Calculated properties

Calculations on the monoclinic Tb4Ga2O9 (101) surface (No. 14) with r²SCAN yield a surface energy γ of 0.94 J/m^2.
With r²SCAN, we obtain for tetragonal Na2AgAl4Si2 (No. 129) a shear modulus of elasticity of 30 GPa and a Young's modulus E of 76 GPa.
With HSE, we obtain for MgAs2Se4 (C2/m) a calculated minimum direct band gap of 1.28 eV and a calculated fundamental gap including spin–orbit effects of 1.20 eV.
With r²SCAN, we obtain for orthorhombic LiVO3 (No. 60) a mean atomic volume of 11.8 A^3/atom.